DFT results

Crystal, Symmetry, System, Theory, Remark, Result, lab value
NaCl-type neptunium nitride, -, "v(N)^{0}, 32-atom supercell", HSEsol, -, cell spin magnetic moment 53.74 μB; maximum atom-resolved spin moment 2.861 μB, -
Sn3PdBa3, No. 2, -, vdW-DF2, -, density of states within about 0.4 eV of the Fermi energy 0.593 states/eV per atom, -
WTaN2, No. 36, -, r²SCAN, -, average volume per atom 10 Å³ per atom, -
In3P2As, No. 186, "(10-10) slab, d_slab = 3.6 Å", r²SCAN, -, mean nearest-neighbour (NN) spacing 2.510 angstrom; vertical distance between the film's topmost and bottommost nuclei 2.360 angstrom; shortest nearest-neighbor distance 2.489 angstrom, -
Cs3As (cesium arsenide), No. 185, "Sn(As), sublattice concentration 1/6", SG4, -, substitution energy 1.2 eV, -
Cu5Ag2, No. 166, -, EAM (force field), -, frequency of the lowest Γ-point optical mode (negative values denote imaginary frequencies) 41.07 cm-1, -
VGeSb, No. 129, "(100) slab, d_slab = 3.6 Å", r2SCAN+SOC, -, ionization potential 4.5 eV, -
Al2Cu3Ag2, No. 12, -, MACE-MPA-0 (machine-learned potential), -, average volume per atom 14 Å³ per atom, -
NiIrY2, No. 225, "Zr(Y), sublattice concentration 1/16", BEEF-vdW, doubtful: it includes the strain energy of another functional's geometry, substitution energy 0.1 eV, -
GaV2C MAX phase, -, "Ge(Ga), sublattice concentration 1/8", r²SCAN, -, substitution energy 0.1 eV, -
VNb4TaN6, No. 146, "Fe(V), sublattice concentration 1/4", r²SCAN, -, "cell parameter a 5.098 angstrom; length of lattice vector c 16.55 angstrom; ⟨dNN⟩ (dopant site, 6-fold coordination) 2.212 angstrom; ΔV/V (per-atom volumes) 0.295 %", -
Ag2ZrHf, No. 99, -, r²SCAN, -, density of states within about 0.4 eV of the Fermi energy 0.501 states/eV per atom, -
YK3Cl6, No. 148, "I(Cl), sublattice concentration 1/18", PBEsol, -, calculated largest gap near EF 4.564 eV; calculated highest occupied to lowest unoccupied eigenvalue gap 4.564 eV, -
Ga2Al3N3As2, No. 5, -, HSE06, -, ρ_calc 4.656 g/cm³; mean nearest-neighbour (NN) spacing 2.025 angstrom; cell parameter a 10.86 angstrom; unit cell dimension b 4.918 angstrom; length of lattice vector c 7.679 angstrom; lattice parameter β (conventional cell) 134.2 degrees, -
AlIrTh, No. 157, "Fe(Ir) (next to 3 Al and 6 Th), sublattice concentration 1/9", PBEsol, -, substitution energy 1.8 eV, -
In3Zr5, No. 193, "Zr(i)^{0}, supercell size: 32 atoms, chemical potential limit: Zr-rich", PBEsol, -, E_form 0.9 eV, -
Ni3PdCo2, No. 12, "(010) slab, d_slab = 11.4 Å", PBEsol, -, net magnetization 1.0 μ_B/atom, -
wurtz-stannite Cu2MgSiSe4, -, "W(Si), 25% W-doped", mBEEF, -, cell spin magnetic moment 2 μB; maximum atom-resolved spin moment 1.413 μB, -
InSc2Y3N6, No. 10, "C(N) (next to 2 Sc and 4 Y), sublattice concentration 1/12", HSE06, -, calculated largest gap near EF 0.693 eV; calculated highest occupied to lowest unoccupied eigenvalue gap 0.000 eV, -
Co5Ga6, Immm, -, MACE-MPA-0 (machine-learned potential), -, average volume per atom 13 Å³ per atom, -
Ti3Se, No. 63, "(010) slab, d_slab = 4.7 Å", r²SCAN, -, mean nearest-neighbour (NN) spacing 2.622 angstrom; vertical distance between the film's topmost and bottommost nuclei 2.932 angstrom; shortest nearest-neighbor distance 2.618 angstrom, -
Al3Rh2Nb, No. 123, "(110) slab, d_slab = 8.3 Å", HSE06, doubtful: it includes the strain energy of another functional's geometry, surface energy per unit area 2.1 J/m^2, -
Os3UB2, No. 191, "Ir(Os), 16.7% Ir-doped", r²SCAN, -, density of states within about 0.4 eV of the Fermi energy 0.552 states/eV per atom; spin polarization ratio near the Fermi energy 37.66 %; cell spin magnetic moment 2.702 μB; maximum atom-resolved spin moment 1.836 μB, -
IrCs2OCl5, No. 63, "(001) slab, d_slab = 8.6 Å", HISS, -, electron affinity (EA) 4.4 eV, -
Sn2PtFeNb2, No. 122, -, MACE-MPA-0 (machine-learned potential), -, shear modulus (VRH average) 65.00 GPa; VRH Young's modulus 173.4 GPa; C11 252.5 GPa; C12 139.7 GPa; C13 130.7 GPa; C33 262.0 GPa, -
Ta2Se, No. 129, "Sb(Ta) (13-fold site), 25% Sb-doped", HSE06+D3(BJ), "doubtful: the average over energy may be far from the value at the Fermi level itself, and can even change the other way", density of states within about 0.4 eV of the Fermi energy 0.440 states/eV per atom, -
CuAu3, No. 139, -, HSE12s, -, calculated E_gap 0.0 eV, "CuAu3 (ordered L1_2, Pm-3m): band gap = 0 eV (metallic, no gap)"
GaInZn2Ag2S6, No. 1, -, r²SCAN, -, ρ_calc 4.596 g/cm³; mean nearest-neighbour (NN) spacing 2.343 angstrom; cell parameter a 6.844 angstrom; unit cell dimension b 6.844 angstrom; length of lattice vector c 6.892 angstrom; average bond length from Ga to its 4 closest atoms 2.301 angstrom, -
Ni4GdAs2, No. 136, -, HSE12s, -, net magnetization 1.4 μ_B/atom, -
NbZr2HfN4, No. 123, "(110) slab, d_slab = 4.5 Å", PBEsol, -, surface energy per unit area 1.6 J/m^2, -
Ga2Ge2O7, No. 14, "(010) slab, d_slab = 4.9 Å", PBEsol, -, ionization potential 7.7 eV, -
Zn2Co5Fe, No. 139, -, MS1, doubtful: it includes the strain energy of another functional's geometry, formation enthalpy -0.1 eV/atom, -